DFT results

H interstitial in amorphous In-Si-O (In:Si = 14:1), model 3 (152 atoms/cell), Fermi level at EC, reservoir ½H2
functional: HISS
remark: a learned potential made the glass; not checked against measurements; includes a lasting rearrangement of the glass
formation energy at the energetically preferred site for a hydroxyl beside a pair of trapped electrons, net charge -1: 0.01 eV

H interstitial in amorphous Ga-Zn-O (Ga:Zn = 2:1), model 7 (168 atoms/cell), Fermi level at EC, reservoir ½H2
functional: DD-PBE0
remark: a learned potential made the glass; not checked against measurements
lowest defect formation energy over all sites, charge state +1: 0.15 eV

H interstitial in amorphous In-W-O (In:W = 14:1), model 3 (156 atoms/cell), Fermi level at EC, reservoir ½H2
functional: DD-PBE0
remark: a learned potential made the glass; not checked against measurements
lowest defect formation energy over all sites, charge state +1: -1.27 eV
defect formation energy at the lowest-energy site (q = -1, only the hydride counted for q = -1): 0.70 eV
formation energy at the energetically preferred site for a hydroxyl beside a pair of trapped electrons, net charge -1: 0.15 eV

interstitial H in amorphous Ga-Zn oxide (Ga:Zn = 1:5), 150-atom sample no. 7, Fermi level at the conduction band minimum, against ½H2
functional: HSE06 (relaxed in HSE06)
remark: a learned potential made the glass; not checked against measurements
defect formation energy at the lowest-energy site (q = -1, only the hydride counted for q = -1): 0.28 eV